Computed values

At the r2SCAN ΔSCF level, the v(O)-Sb(Ge) complex in rutile germanium dioxide (P4₂/mnm) (charge +1, atom: Ge with 5 O at 1.80 to 1.90 Å, 2.1 Å from the defect) (remark: such values missed their lab check) shows a Ge 2p XPS chemical shift relative to the defect-free host of 0.30 eV, a Ge 2p initial-state CLS vs. defect-free bulk of 0.64 eV and a screening contribution to the Ge 2p binding-energy shift with respect to the pristine crystal of -0.34 eV.

According to r2SCAN ΔSCF, the Ge(Zr)-Al(Zr) complex in m-zirconia (charge -1, atom: Ge with 5 O at 1.83 to 1.95 Å, part of the defect) (remark: such values missed their lab check) has a ΔE_B(Ge 2p) relative to Ge_Zr (q = 0) of -0.10 eV, an initial-state contribution to the Ge 2p core-level shift relative to substitutional Ge on the Zr site in charge state 0 of -0.12 eV and a final-state screening term in ΔE_B(Ge 2p) relative to Ge_Zr(q = 0) of 0.02 eV.

At the PBEsol ΔSCF on HSE06 geometries level, a Ge atom (bonded to 2 Si at 2.45 to 2.46 Å and 1 Ge at 2.54 Å; 0.0 Å from the defect's centre; 0.7 Å into the Si0.25Ge0.75 from the interface) at a Ge dangling bond (backed by two Si and one Ge) (charge -1; 0.7 Å into the Si0.25Ge0.75 from the interface) in a stack of SiO₂ on strain-free, (001)-oriented Si₀.₂₅Ge₀.₇₅ (remark: atoms' shifts narrowly missed their lab check; one small model of the interface; the alloy is an ordered stand-in) shows a Ge 2p BE shift vs. the same atom without the defect of -1.22 eV, an initial-state component of the Ge 2p CLS vs. the same atom in the defect-free cell of -1.11 eV and a final-state contribution to the Ge 2p core-level shift relative to the same atom without the defect of -0.11 eV.

According to HSE06 ΔSCF on r2SCAN geometries, the P(Ge)-Ga(Si) complex in zinc-blende Si₀.₅Ge₀.₅ (F-43m) (an ordered alloy, charge 0, atom: Ge with 3 Si at 2.38 to 2.40 Å and 1 Ga at 2.42 Å, 2.4 Å from the defect) (remark: such values missed their lab check; one k-point can split like atoms by about 0.3 eV) has a Ge 2p XPS chemical shift relative to the defect-free host of -0.33 eV.

According to r2SCAN ΔSCF, the Zr(La)-Ge(La) complex in A-type lanthanum oxide (charge -2, atom: Ge with 3 O at 1.99 to 2.58 Å and 1 La at 3.19 Å, part of the defect) (remark: such values missed their lab check) has a ΔE_B(Ge 2p) relative to Ge_La (q = +1) of -2.77 eV, an initial-state contribution to the Ge 2p core-level shift relative to substitutional Ge on the La site in charge state +1 of -1.89 eV and a final-state screening term in ΔE_B(Ge 2p) relative to Ge_La(q = +1) of -0.88 eV.

At the HSE06 ΔSCF level, a Ge atom (bonded to 3 Si at 2.37 to 2.40 Å and 1 Ge at 2.44 Å; 3.9 Å from the defect's centre; 4.9 Å into the Si0.5Ge0.5 from the interface) at a Ge vacancy (charge 0; 2.1 Å into the Si0.5Ge0.5 from the interface) in a stack of coherent epitaxial Si₀.₅Ge₀.₅ film on Si(001) (remark: atoms' shifts narrowly missed their lab check; one small model of the interface) shows a Ge 2p BE shift vs. the same atom without the defect of -0.09 eV.

At the PBEsol ΔSCF on HSE06 geometries level, the mean line of the regular Ge atoms inside the amorphous GeO2 in a stack of GeO₂ on (001)-oriented Ge (remark: one small model of the interface; includes this model's interface dipole) shows a germanium 2p binding energy minus its average over the interior of the Ge layer of 2.14 eV.

At the r2SCAN ΔSCF level, the Sn(Ge)-As(Ge) complex in germanium (at the measured lattice, charge +1, atom: Ge with 3 Ge at 2.45 to 2.46 Å and 1 As at 2.48 Å, 2.5 Å from the defect) (remark: such values missed their lab check; one k-point can split like atoms by about 0.3 eV) shows a Ge 2p XPS chemical shift relative to the defect-free host of 0.54 eV, a Ge 2p initial-state CLS vs. defect-free bulk of 0.53 eV and a screening contribution to the Ge 2p binding-energy shift with respect to the pristine crystal of 0.01 eV.